{"formula": "trigonal magnesium tantalum niobium oxide Mg4TaNbO9", "sg": "P3c1", "xc": "GGA-PBEsol", "ΔHf [eV per atom]": -2.89}